DFT results

Ta2CrRu (space group P4/mmm) was studied in r2SCAN, where its density of states within about 0.2 eV of the Fermi level equals 0.299 states/eV per atom, its mean Fermi velocity equals 4.183 10⁵ m/s, its shear modulus (Hill average) equals 111.5 GPa, its Young's modulus (Hill average) equals 292.2 GPa, its elastic constant C11 equals 475.3 GPa and its elastic constant C12 equals 153.7 GPa.

Within rSCAN, MnPtPdNi₅ (space group P4/mmm) is found to have a density of states within about 0.2 eV of the Fermi level of 0.970 states/eV per atom, a spin polarisation near the Fermi level of -63.64 % and a largest spin moment on one atom of 3.723 μB.

Within AM05, Co₃GeSi (space group Cmcm) (biaxially strained by -0.8% in the (001) plane) is found to have a density of states within about 0.2 eV of the Fermi level of 0.612 states/eV per atom, a spin polarisation near the Fermi level of -13.74 % and a largest spin moment on one atom of 0.592 μB.

BaPd₂Zn₅ (space group Immm) (constrained to the BaPd₂Al₅ lattice) was studied in r2SCAN, where its density of states within about 0.2 eV of the Fermi level equals 0.442 states/eV per atom.